Calculated properties

[r²SCAN] Y10ZnIn (I4/mmm, no. 139): V/N = 31 Å3/atom
[r²SCAN] ordered Ba0.25Ca0.75Ge2 (R32, no. 155): V/N = 25 Å3/atom
[MACE-MPA-0 (machine-learned potential)] Cd2ZnSe3 (Cc, no. 9): V/N = 28 Å3/atom
[GGA-PBEsol] In5GaAl2O12 (P1, no. 1): V/N = 11 Å3/atom
[r²SCAN] InGa3Sb3As (Pmm2, no. 25): V/N = 29 Å3/atom
[MACE-MPA-0 (machine-learned potential)] Ca2Au2PBi (P3m1, no. 156), at 4 GPa: V/N = 22 Å3/atom
[LDA] K2SrSnTe4 (I-42m, no. 121), [100] axis strained uniaxially by +0.75%: V/N = 33 Å3/atom
[GGA-PBEsol] L12 CrPd3: V/N = 14 Å3/atom
[SevenNet-0 (machine-learned potential)] Li2Ca2Br3Cl3 (P1, no. 1): V/N = 27 Å3/atom
[GGA-PBEsol] In2GaAl2Sb5 (R3m, no. 160), at 2 GPa: V/N = 30 Å3/atom
[LDA] Bi2OSe2 (Cmc21, no. 36): V/N = 24 Å3/atom
[r²SCAN] Ta3TiSi8 (C222, no. 21): V/N = 14 Å3/atom